| Formula | Symmetry | Theory | Layer spacing in the crystal [Å] | Shortest contact between layers [Å] |
|---|---|---|---|---|
| trigonal MoTeSe | P3̄m1 | r2SCAN+rVV10 | 6.83 | 3.75 |
| monoclinic C₁₄H₁₀Br₂Cu₂N₄ | P2₁/c | r2SCAN+rVV10 | 6.24 | 2.64 |
| monoclinic PdN₂O₆ | P2₁/c | r2SCAN+rVV10 | 4.37 | 2.71 |
| MgV2O2F8 | C2/m | r2SCAN+rVV10 | 6.64 | 2.95 |
| orthorhombic GeSe | Cmcm | r2SCAN+rVV10 | 5.65 | 3.74 |
| monoclinic MnTeSe₄ | P2/m | r2SCAN+rVV10 | 5.85 | 3.44 |
| triclinic NpHgCl₅ | P1̄ | r2SCAN+rVV10 | 5.27 | 3.02 |
| monoclinic HoN₃O₉ | P2₁/c | r2SCAN+rVV10 | 10.83 | 2.89 |
| Ba4PdAg | C2/c | r2SCAN+rVV10 | 9.13 | 4.58 |
| Ca2RhB | C2/m | r2SCAN+rVV10 | 7.71 | 3.99 |
| Li2PdBr5 | Cmcm | r2SCAN+rVV10 | 6.40 | 3.08 |
| orthorhombic RhCa₃ | Cmcm | r2SCAN+rVV10 | 6.25 | 3.93 |
| NbSe2Cl2 | P-1 | r2SCAN+rVV10 | 6.55 | 3.48 |
| trigonal BiPoCl | P3m1 | r2SCAN+rVV10 | 6.25 | 3.69 |
| monoclinic TaTe₂ | C2/m | r2SCAN+rVV10 | 6.78 | 3.65 |
| C8H18Cd2Cl4N2O6 | P21/c | r2SCAN+rVV10 | 8.07 | 1.79 |
| PdSO3 | C2/m | r2SCAN+rVV10 | 6.22 | 3.15 |
| Ba3ZnIn | Cmcm | r2SCAN+rVV10 | 11.66 | 4.70 |
| orthorhombic RhMnSe₂ | Pmm2 | r2SCAN+rVV10 | 5.45 | 3.67 |
| C7H4AgBrO3 | P21/c | r2SCAN+rVV10 | 6.22 | 2.07 |
| monoclinic NiTaTe₂ | P2₁/c | r2SCAN+rVV10 | 7.37 | 3.92 |
| monoclinic TaS₃ | C2/m | r2SCAN+rVV10 | 9.28 | 3.54 |
| monoclinic C₇H₆CoN₄ | C2/c | r2SCAN+rVV10 | 7.03 | 2.27 |
| triclinic HoTe₂O₅Cl | P1̄ | r2SCAN+rVV10 | 9.78 | 3.35 |